r²SCAN run on Mg15SnTe16 (I-43m) finished: computed energy gap = 1.80 eV
r²SCAN run on Ti2MnLaO6 (Pmc2_1) finished: formation enthalpy = -3.13 eV atom⁻¹